Simulation summary

Task: estimate the DFT (r2SCAN) result for Si3O4BrCl3 (space group C2, #5).
Answer: crystal density 1.86 g/cm³, energy relative to the most stable decomposition products 12 meV atom⁻¹ and cohesive energy (E_coh) 5.01 eV atom⁻¹

Q: What does r2SCAN+U give for CoFe2HfO6 (space group R3, #146)?
A: The crystal density is 6.82 g/cm³ and the energy relative to the most stable decomposition products is 70 meV atom⁻¹.

Q: What does DFT (r2SCAN) give for Na2PtBr6 (space group P-31m, #162)?
A: The crystal density is 4.69 g/cm³, the energy relative to the most stable decomposition products is 118 meV atom⁻¹ and the cohesive energy (E_coh) is 2.67 eV atom⁻¹.

Q: What does DFT-PBE give for BaLaDyMgS5 (space group Cmc21, #36)?
A: The crystal density is 4.68 g/cm³ and the energy relative to the most stable decomposition products is 27 meV atom⁻¹.

Q: What does DFT-PBE give for KCrI3 (space group Pnma, #62)?
A: The crystal density is 4.27 g/cm³, the energy relative to the most stable decomposition products is 93 meV atom⁻¹, the cohesive energy (E_coh) is 2.53 eV atom⁻¹ and the DOS at EF is 0.39 per eV per atom.

Task: estimate the DFT (r2SCAN) result for Li2NiP (space group P63/mmc, #194).
Answer: crystal density 3.38 g/cm³, cohesive energy (E_coh) 3.45 eV atom⁻¹ and DOS at EF 0.44 per eV per atom

Q: What does DFT-PBE give for Ca4Bi2As (space group I4/mcm, #140)?
A: The crystal density is 5.00 g/cm³, the cohesive energy (E_coh) is 3.10 eV atom⁻¹ and the DOS at EF is 0.55 per eV per atom.

Task: estimate the DFT (r2SCAN) result for CaCu4Au (space group F-43m, #216).
Answer: crystal density 9.18 g/cm³, energy relative to the most stable decomposition products 77 meV atom⁻¹, cohesive energy (E_coh) 3.72 eV atom⁻¹ and DOS at EF 0.45 per eV per atom

Q: What does r2SCAN+rVV10 give for TcAs (space group Pnma)?
A: The crystal density is 9.48 g/cm³, the cohesive energy (E_coh) is 5.12 eV atom⁻¹ and the DOS at EF is 0.88 per eV per atom.

Q: What does DFT-PBE give for NaMnCrCl6 (space group P-31c, #163)?
A: The crystal density is 2.86 g/cm³, the energy relative to the most stable decomposition products is 87 meV atom⁻¹ and the cohesive energy (E_coh) is 3.19 eV atom⁻¹.

Q: What does r2SCAN+rVV10 give for Cu3BrCl2 (space group Imm2, #44) (non-spin-polarized)?
A: The crystal density is 4.75 g/cm³ and the cohesive energy (E_coh) is 3.24 eV atom⁻¹.

Task: estimate the r2SCAN+U+rVV10 result for SrMnCl4 (space group I41/a, #88).
Answer: crystal density 3.04 g/cm³ and energy relative to the most stable decomposition products 23 meV atom⁻¹

Q: What does r2SCAN+U give for CeCr3Re4O12 (space group Im-3)?
A: The crystal density is 9.15 g/cm³ and the DOS at EF is 0.159 per eV per atom.

Q: What does r2SCAN+rVV10 give for MnRhP (space group P4/nmm, #129)?
A: The crystal density is 8.37 g/cm³, the cohesive energy (E_coh) is 4.91 eV atom⁻¹ and the DOS at EF is 0.391 per eV per atom.

Q: What does DFT (r2SCAN) give for Rb2Te3 (space group Pmmn, #59)?
A: The crystal density is 4.50 g/cm³, the energy relative to the most stable decomposition products is 7 meV atom⁻¹ and the cohesive energy (E_coh) is 2.53 eV atom⁻¹.

Task: estimate the DFT (r2SCAN) result for Rb3Mo2I9 (space group R3m).
Answer: crystal density 4.52 g/cm³ and cohesive energy (E_coh) 2.73 eV atom⁻¹

Q: What does rev-vdW-DF2 give for YGe2SbSe6 (space group R3)?
A: The crystal density is 5.06 g/cm³ and the energy relative to the most stable decomposition products is 27 meV atom⁻¹.

Q: What does r2SCAN+rVV10 give for B20 PtAl (space group P213, #198)?
A: The crystal density is 12.80 g/cm³, the cohesive energy (E_coh) is 6.02 eV atom⁻¹ and the DOS at EF is 0.138 per eV per atom.
In experiments on it, the density is 12.8 g/cm³ (X-ray).

Q: What does DFT (r2SCAN) give for EuNi5InAs2 (space group P4/mmm, #123)?
A: The crystal density is 8.54 g/cm³, the energy relative to the most stable decomposition products is 21 meV atom⁻¹, the cohesive energy (E_coh) is 4.21 eV atom⁻¹ and the DOS at EF is 0.62 per eV per atom.

Q: What does DFT (r2SCAN) give for RbBe2F5 (space group C2)?
A: The crystal density is 2.93 g/cm³, the energy relative to the most stable decomposition products is -10 meV atom⁻¹ and the cohesive energy (E_coh) is 5.03 eV atom⁻¹.

Q: What does r2SCAN+U give for AgWF8 (space group P21/m, #11)?
A: The crystal density is 4.95 g/cm³ and the energy relative to the most stable decomposition products is 62 meV atom⁻¹.

Q: What does r2SCAN+U give for CoO (space group Pm-3n, #223)?
A: The crystal density is 4.25 g/cm³ and the energy relative to the most stable decomposition products is 102 meV atom⁻¹.
In the lab, CoO (Fm-3m) shows a density of 6.438 g/cm³ (298 K).

Q: What does DFT (r2SCAN) give for ordered Hf0.5Zr0.5N (space group P63/mmc, #194)?
A: The crystal density is 10.45 g/cm³, the cohesive energy (E_coh) is 7.32 eV atom⁻¹ and the DOS at EF is 0.147 per eV per atom.

Q: What does DFT (r2SCAN) give for NaBO2 (space group R-3c, #167)?
A: The crystal density is 2.54 g/cm³, the energy relative to the most stable decomposition products is -27 meV atom⁻¹ and the cohesive energy (E_coh) is 5.67 eV atom⁻¹.
In the lab, it shows a density of 2.46 g/cm³ (298 K).